| crystal | space group | functional | result |
|---|---|---|---|
| ZrPtSi2 | Cmcm | r2SCAN | number of 4d electrons per zirconium atom in filled states 3.2; Zr 4d-band center vs. EF (occupied states) -2.69 eV; number of 5d electrons per platinum atom in filled states 8.9; Pt 5d-band center vs. EF (occupied states) -5.20 eV; number of 3p electrons per silicon atom in filled states 2.9; Si 3p-band center vs. EF (occupied states) -4.89 eV |
| Cs2Hg2I4Br2·H2O | Pc, no. 7 | r2SCAN+rVV10 | number of 1s electrons per hydrogen atom in filled states 0.4; mean energy of the filled hydrogen 1s states measured from the valence band edge -7.33 eV; number of 5p electrons per iodine atom in filled states 5.5; mean energy of the filled iodine 5p states measured from the valence band edge -1.07 eV; number of 4p electrons per bromine atom in filled states 5.7; mean energy of the filled bromine 4p states measured from the valence band edge -1.38 eV |